Calculated properties

* gas-phase reaction TaF5 → TaF4 + F: ωB97M-V//PBE0-D3(BJ) reaction enthalpy at 298 K 573.6 kJ/mol
* gas-phase reaction Cu(hfac)2 + H2 → CuH(hfac) + Hhfac, hfac: hexafluoroacetylacetonato: r²SCAN-D4//PBE0-D3(BJ) (remark: not checked against measurements) reaction enthalpy at 298 K 161.3 kJ/mol
* gas-phase reaction MoEt4 → MoHEt3 + C2H4: PBE0-D3(BJ) (remark: not checked against measurements) reaction enthalpy at 298 K 138.7 kJ/mol, reaction entropy at 298 K and 1 bar 166 J/(mol K)
* gas-phase reaction CH3CHCCCH2 → CH2CCCCH2 + H2: RPBE//PBE0-D3(BJ) (remark: not checked against measurements) reaction enthalpy at 298 K 127.4 kJ/mol